Calculated properties

Q: What does HSE06 hybrid DFT give for a CuZnAs(110) slab (F-43m) (10.1 Å thick film) (remark: doubtful: this k-mesh is coarse for a metal)?
A: The E_vac − EF is 4.87 eV.

Task: estimate the DFT (PBEsol) result for a Sc3FeC4(010) slab (Immm) (8.6 Å thick film).
Answer: E_vac − EF 3.66 eV

Q: What does r2SCAN+D3(BJ) give for a RhIr2Te6(110) slab (C2/m) (7.9 Å thick film)?
A: The E_vac − EF is 5.07 eV.

Task: estimate the rVV10 result for a 2D sheet of Ti3VTe8 (R-3m) (1-layer-thick film).
Answer: E_vac − EF 4.97 eV

Q: What does WC give for a ScV2Ga4(101) slab (I4/mmm) (12.0 Å thick film)?
A: The E_vac − EF is 4.68 eV.

Q: What does rMS-RPBEl give for a (110)-oriented slab of HfPtNiIn (film thickness ~9 Å)?
A: The E_vac − EF is 4.06 eV.

Task: estimate the HSE06 hybrid DFT result for a Hf5C4N(001) slab (I4/m) (4.6 Å thick film).
Answer: E_vac − EF 2.61 eV

Task: estimate the HISS result for the (101) surface of La5In3 (I4/mcm) (8.3 Å film).
Answer: E_vac − EF 3.22 eV

Task: estimate the r2SCAN meta-GGA result for the (110) surface of WPt5Cu4 (P4/mmm) (3.9 Å film).
Answer: E_vac − EF 5.23 eV

Q: What does HISS give for a Pd3AgTe(010) slab (P21/m) (7.1 Å thick film)?
A: The E_vac − EF is 4.95 eV.

Task: estimate the DFT (PBEsol) result for a Fe5Al4Si(101) slab (P4/mmm) (8.3 Å thick film) (remark: doubtful).
Answer: E_vac − EF 4.12 eV

Q: What does r2SCAN meta-GGA give for a MnAuAg(110) slab (I4mm) (4.7 Å thick film)?
A: The E_vac − EF is 4.34 eV.

Task: estimate the r2SCAN+rVV10 result for the (110) surface of CoNiAs (F-43m) (3.8 Å film).
Answer: E_vac − EF 4.76 eV

Q: What does MGGAC give for the (110) surface of Ta2VFe (P4/mmm) (8.7 Å film) (remark: doubtful)?
A: The E_vac − EF is 4.75 eV.

Q: What does DFT (PBEsol) give for a (11-20)-oriented slab of BaSr2Cu (≈9-Å-thick layer, indices in the ordered crystal's lattice basis)?
A: The E_vac − EF is 2.56 eV.

Q: What does r2SCAN+SOC give for the (10-10) surface of Hf6GaP2 (P-62m) (18.5 Å film)?
A: The E_vac − EF is 3.77 eV.

Q: What does r2SCAN meta-GGA give for a Zr8CN2(001) slab (C2/m) (14.6 Å thick film)?
A: The E_vac − EF is 4.05 eV.

Task: estimate the HSE12s result for a CrRh2(010) slab (Cmcm) (20.5 Å thick film) (remark: doubtful: the cells may be in different spin or electronic states, so their differences needn't come from the stated change).
Answer: E_vac − EF 4.80 eV

Task: estimate the HISS+SOC result for a Mg3Y3PtSi2(10-10) slab (P-62m) (12.4 Å thick film).
Answer: E_vac − EF 2.88 eV

Q: What does HSE06 hybrid DFT give for a (110)-oriented slab of Co2GaAl (film thickness ~8 Å)?
A: The E_vac − EF is 4.73 eV.

Task: estimate the BEEF-vdW result for an YRu2Ge2(100) slab (I4/mmm) (6.3 Å thick film).
Answer: E_vac − EF 4.49 eV

Task: estimate the DFT (PBEsol) result for a (11-20) film of BaPdAgZn (about 9 Å thick, with Mg for the outermost Ag).
Answer: E_vac − EF 3.08 eV

Task: estimate the DFT (PBEsol) result for the (110) surface of TaRuFeAl (F-43m) (17.0 Å film).
Answer: E_vac − EF 4.67 eV

Q: What does DFT-LDA give for a MoCoNi2Si5(100) slab (Imm2) (5.7 Å thick film)?
A: The E_vac − EF is 4.87 eV.